Ba2Cu6As5 (space group I4/mmm) was studied in r2SCAN, where its heat of formation equals -0.47 eV/atom.
MgNiSi3 (space group Cmmm) was studied in r2SCAN, where its worst-axis resistivity scaling figure of merit ρ0 × λ equals 63.7 ×10⁻¹⁶ Ω m².
AgGaSiS4 (space group I-4) was studied in r2SCAN, where its 4d orbital population per Ag atom (occupied states) equals 9.8, its barycentre of the filled part of the Ag 4d band referenced to the valence band edge Ev equals -2.56 eV, its 4s orbital population per Ga atom (occupied states) equals 1.0, its barycentre of the filled part of the Ga 4s band referenced to the valence band edge Ev equals -7.84 eV, its 4p orbital population per Ga atom (occupied states) equals 1.7 and its 3p orbital population per Si atom (occupied states) equals 2.2.
NbPd2Al3 (space group P4/mmm) was studied in r2SCAN, where its interband imaginary permittivity ε″ at 0.5 eV equals 41, its interband imaginary permittivity ε″ at 0.75 eV equals 35, its interband imaginary permittivity ε″ at 1 eV equals 35, its interband imaginary permittivity ε″ at 1.25 eV equals 30, its interband imaginary permittivity ε″ at 1.5 eV equals 23 and its interband imaginary permittivity ε″ at 2 eV equals 21.
MnCrGeF6 (space group Cc) was studied in r2SCAN+U, where its 3d orbital population per Mn atom (occupied states) equals 5.1, its barycentre of the filled part of the Mn 3d band referenced to the valence band edge Ev equals -2.96 eV, its 3d orbital population per Cr atom (occupied states) equals 4.3, its barycentre of the filled part of the Cr 3d band referenced to the valence band edge Ev equals -0.99 eV, its 4s orbital population per Ge atom (occupied states) equals 1.7 and its barycentre of the filled part of the Ge 4s band referenced to the valence band edge Ev equals -5.09 eV.
Within r2SCAN, ZrCuSiAs-type LaMnAsO (space group P4/nmm) is found to have a B/G of 1.71, a longitudinal speed of sound of 4.61 km/s, a shear sound velocity of 2.64 km/s, a mean acoustic wave velocity of 2.93 km/s, a Debye temperature of 326 K and an amorphous limit of the lattice thermal conductivity of 0.77 W/m-K.
Within r2SCAN, Pd4CuAgAu2 (space group P4/mmm) is found to have a heat of formation of -0.09 eV/atom.
Within r2SCAN, Sc2RuAl (space group P4/mmm) is found to have an average interband contribution to Im(ε) in the 800–2500 nm range of 21.
Within r2SCAN, CdPtSbO6 (space group P-31c) is found to have a worst-axis resistivity scaling figure of merit ρ0 × λ of 51.9 ×10⁻¹⁶ Ω m² and a degree of transport spin polarisation of -99 %.
AgNi(O2)2 (space group P-1) was studied in r2SCAN+U (remark: metallic, and in good metals electrons carry most of the heat), where its B/G equals 2.79, its longitudinal speed of sound equals 5.68 km/s, its shear sound velocity equals 2.79 km/s, its mean acoustic wave velocity equals 3.14 km/s, its Debye temperature equals 423 K and its amorphous limit of the lattice thermal conductivity equals 1.3 W/m-K.
Within r2SCAN, BaAu2Ge (space group I-4m2) is found to have an absorption cross section per unit volume of a small sphere in water from 400 to 700 nm of 13 μm²/μm³ and an absorption cross section per unit volume of a small sphere in water from 700 to 1350 nm of 3.4 μm²/μm³.
Within r2SCAN + spin-orbit coupling, MgHg(SO4)2 (space group C2/m) is found to have a r2SCAN gap with SOC of 3.29 eV.